Compound	Space group	Case	Functional	Remark	Result	experiment
tetragonal Ca2AuGa7	P4mm	-	DFT-r2SCAN	-	G-modulus 25 GPa; Young's modulus E 67 GPa	-
skippenite (Bi2TeSe2)	R-3m	-	r2SCAN+D4	-	magnetization M 0.00 μ_B/atom	-
tetragonal La9In4	I4/m	(121) surface	DFT-r2SCAN	-	work function 2.65 eV	-
rhombohedral KMgAsO4	R-3	-	DFT-r2SCAN	-	volume 14.9 Å3/atom	-
Co8Ga	I4/mmm	dilute Rh solute	DFT-r2SCAN	-	E_sol(Rh) -0.08 eV; rhodium solution energy E_sol at saturation 1.00 eV; relaxation volume of the Rh solute 1.5 Å3	-
monoclinic cadmium thiogermanate	Cc	-	the study of doping limits (r2SCAN, against HSE06's band edges)	-	n-type dopability limit below the conduction-band minimum (CBM) -0.09 eV; Fermi-level limit for hole doping, measured upward from the top of the valence band 0.82 eV	-
rhombohedral Ni2AuSn4	R-3m	-	DFT-r2SCAN	-	Wulff shape elongation 1.14; ECS flatness 1; proportion of the equilibrium particle surface occupied by the dominant facet type 34 %; Wulff-averaged surface energy 0.889 J/m2; formation energy ΔEf for a 5 nm crystallite -0.042 eV/atom; equilibrium morphology sphericity 0.95	-
orthorhombic ZnAlAsS	Pmn2_1	-	r2SCAN+rVV10	-	calculated density 3.94 g/cm3; crystal binding energy relative to isolated atoms 3.67 eV/atom	-
tetragonal Li2PbGeO4	I-42m	-	HSE06+D3	-	ΔHf -1.82 eV/atom	-
tetragonal Ga2TeS2	I4_1md	-	DFT-r2SCAN	-	calculated density 4.21 g/cm3; decomposition energy (negative if stable) -21 meV atom⁻¹; crystal binding energy relative to isolated atoms 3.45 eV/atom	-
orthorhombic holmium chromite	-	-	r2SCAN+rVV10	4f moments left out	site magnetic moment (max.) 2.33 μ_B; saturation magnetization 0.00 T; lowest energy among non-FM spin configurations, referenced to FM -34 meV per magnetic atom	ordered moment 7.75 μB (for Ho, canted structure, neutron diffraction)
D019 ZrNi3	-	-	DFT-r2SCAN	-	ΔHf -0.44 eV/atom	-
triclinic Nb2MoO8	P1	(01-1) surface	DFT-r2SCAN	perhaps lowered by a distortion	surface energy 0.82 J/m2	-
PuNi2Si2	I4/mmm	-	r2SCAN+rVV10	-	calculated density 9.34 g/cm3; decomposition energy (negative if stable) -53 meV atom⁻¹; crystal binding energy relative to isolated atoms 5.37 eV/atom; Fermi-level density of states 0.96 per eV per atom	-
CaSc2O4	Pnma	(001) surface	DFT-r2SCAN	on (001), O next to Ca and Sc, H to O	energy of side-by-side H2O dissociation products with the DFT functional chosen for the trial -1.12 eV	-
tetragonal Sc3SiTe2	I4/mmm	-	DFT-r2SCAN	-	Wulff-averaged surface energy 0.34 J/m2; proportion of the equilibrium particle surface occupied by the dominant facet type 55 %; ECS flatness 2.42; Wulff shape elongation 1; equilibrium morphology sphericity 0.73; formation energy ΔEf for a 5 nm crystallite -1.058 eV/atom	-
triclinic PdB26N27	P1	-	DFT-HSE06	-	computed band gap 1.67 eV	-
orthorhombic ScTaB4	Immm	-	r2SCAN+rVV10	75% if the elements aren't told apart	proportion of the equilibrium particle surface occupied by the dominant facet type 51 %	-
ZrTiCu	I4mm	-	DFT-r2SCAN	-	magnetization M 0.00 μ_B/atom	-
tetragonal Mn12Ge5	I4/m	-	DFT-r2SCAN	-	magnetization M 0.00 μ_B/atom	-
rhombohedral Zr3ON	R-3	-	DFT-r2SCAN	-	volume 14.4 Å3/atom	-
rhombohedral Zr14Al28C35O	R3	spin-unpolarized	DFT-r2SCAN	-	calculated density 4.44 g/cm3; crystal binding energy relative to isolated atoms 6.29 eV/atom; Fermi-level density of states 0.082 per eV per atom	-
zircon-type ZrSiO4	-	-	DFT-r2SCAN	-	calculated density 4.63 g/cm3; decomposition energy (negative if stable) -41 meV atom⁻¹; crystal binding energy relative to isolated atoms 7.02 eV/atom	density 4.65 g/cm³ (zircon, high-type zircon)
CaLaNi17	R3m	-	DFT-r2SCAN	-	site magnetic moment (max.) 0.74 μ_B; saturation magnetization 0.47 T; absolute value of the spin polarization at EF 68 %; lowest energy among non-FM spin configurations, referenced to FM 46 meV per magnetic atom	-
cubic Ta5Mo3	Im-3m	-	DFT-r2SCAN	-	computed band gap 0.00 eV	-
rhombohedral KTi4S8	R-3m	-	DFT-r2SCAN	-	Wulff shape elongation 1; proportion of the equilibrium particle surface occupied by the dominant facet type 34 %; Wulff-averaged surface energy 0.277 J/m2; formation energy ΔEf for a 5 nm crystallite -1.535 eV/atom; equilibrium morphology sphericity 0.84	-
orthorhombic Ti5VIr6	Immm	(123) surface	DFT-r2SCAN	on (123), with the saddle 0.70 eV below the gas	ΔE‡_diss from H2O(g) (r²SCAN) 0.00 eV	-
sinhalite (MgAlBO4)	-	-	DFT-HSE06	-	magnetization M 0.00 μ_B/atom	-
trigonal Sr8Pt7HfTe8O48	P312	-	r2SCANh	-	magnetization M 0.00 μ_B/atom	-
monoclinic Y12Bi3PaO28	C2/m	(30-1) surface	DFT-r2SCAN	-	surface energy 0.83 J/m2	-
NdFe3(BO3)4	R32	(10-11) surface	r2SCAN+U	-	E_ads(H2O) on a metal or metalloid ion -1.23 eV; E_ads(CO) on a metal or metalloid ion -0.54 eV; adsorption energy difference (CO minus H2O) at a metal or metalloid cation site 0.68 eV	-
Ti4VGa3	I4/mmm	(110) surface	DFT-r2SCAN	-	surface energy 2.26 J/m2	-